PET-OMat-S (machine-learned potential) run on C54 TiSi2 (Fddd), (110) surface, 6.2 Å film finished: γ_surf = 1.94 J m-2
HSE run on NbTi3C2N2(11-20) slab (R3m), 7.6 Å thin film (remark: doubtful: it includes the strain energy of another functional's geometry) finished: γ_surf = 3.18 J m-2
r²SCAN run on AlGaIrCa(11-20) slab (R3m), 17.1 Å thin film finished: γ_surf = 1.35 J m-2
SevenNet-l3i5 (machine-learned potential) run on Al2BaGe2(101) slab (I4/mmm), 12.1 Å thin film finished: γ_surf = 0.49 J m-2
HISS run on Mo2CSi (P-6m2), (11-20) surface, 4.4 Å film (remark: doubtful: it includes the strain energy of another functional's geometry) finished: γ_surf = 2.75 J m-2
rMS-RPBEl run on Ag4La5(010) slab (C2/m), 8.0 Å thin film (remark: doubtful: it includes the strain energy of another functional's geometry) finished: γ_surf = 0.73 J m-2
rigid-ion Morse (force field) run on GeO2 (C2/m), (001) surface, 10.5 Å film finished: γ_surf = 1.44 J m-2
r²SCAN run on Zn2PdZr3(101) slab (P4/mmm), 12.5 Å thin film finished: γ_surf = 1.84 J m-2
MACE-MPA-0 (machine-learned potential) run on VNiGa (P63/mmc), (11-20) surface, 8.2 Å film finished: γ_surf = 1.69 J m-2
vdW-DF-C09 run on PtNi2Cu3 (Cm), (010) surface, 5.2 Å film (remark: doubtful: it includes the strain energy of another functional's geometry) finished: γ_surf = 2.72 J m-2
SevenNet-l3i5 (machine-learned potential) run on CdTlAsBr6(11-20) slab (P312), 10.4 Å thin film finished: γ_surf = 0.05 J m-2
MACE-MPA-0 (machine-learned potential) run on CaSe2O5(001) slab (C2/c), 10.7 Å thin film finished: γ_surf = 0.21 J m-2